[HSE06 on r2SCAN geometries] low-density non-crystalline InGaZnO₄ (mass density 5.53 g/cm³), O atom (bonded to 1 In and 2 Ga; 2.80 Å from the defect) at interstitial H (charge +1; as a hydroxyl; nearest metals In at 2.6 Å, In at 2.6 Å, In at 2.7 Å, Ga at 2.8 Å and Ga at 2.8 Å) (remark: such values missed their lab check; a learned potential made the glass; includes a lasting rearrangement of the glass): C_Q(¹⁷O) = 6.36 MHz